crystal  space group  system  method  remark  result
CsKTeCl6  F-43m  +1% uniaxial strain along [110]  PET-MAD-S 1.6 (machine-learned potential)  -  strain energy 0.153 meV atom⁻¹; σ (uniaxial, tension positive) 0.169 GPa
rutile TiO<sub>2</sub>  P4<sub>2</sub>/mnm  biaxial ε<sub>∥</sub> = +1.5%, (110) plane  Buckingham (force field)  -  strain energy 7.845 meV atom⁻¹; mean in-plane stress σ<sub>∥</sub> (positive = tensile) 8.001 GPa
Zr2SnPtSe8  -  sheet, -0.8% uniaxial strain along a shortest lattice vector  LDA  -  strain energy 0.434 meV atom⁻¹; uniaxial stress (tension positive) -0.358 N/m
trigonal Ga<sub>3</sub>N<sub>2</sub>Sb  P3m1  biaxial ε<sub>∥</sub> = +1.5%, (0001) plane  rev-vdW-DF2  -  strain energy 5.571 meV atom⁻¹; mean in-plane stress σ<sub>∥</sub> (positive = tensile) 3.589 GPa
Ti8Si7Ge  P2/m  -1.2% uniaxial strain along [100]  PET-OMAD-S (machine-learned potential)  doubtful  strain energy 0.281 meV atom⁻¹; σ (uniaxial, tension positive) -0.463 GPa
orthorhombic ZnSiO<sub>3</sub>  Ibam  uniaxial strain ∥ [010]: -1%  SevenNet-0 (machine-learned potential)  doubtful  strain energy 0.163 meV atom⁻¹; σ (uniaxial, tension positive) -0.345 GPa
tetragonal NbW<sub>2</sub>Ge<sub>3</sub>Si<sub>3</sub>  I4mm  biaxial ε<sub>∥</sub> = -2%, (100) plane  r2SCAN  doubtful  strain energy 14.07 meV atom⁻¹
orthorhombic BaTiO<sub>3</sub>  Amm2  -2.4% biaxial (001) strain at constant perpendicular cell length  PET-MAD-S 1.6 (machine-learned potential)  -  strain energy 17.58 meV atom⁻¹; mean in-plane stress σ<sub>∥</sub> (positive = tensile) -9.632 GPa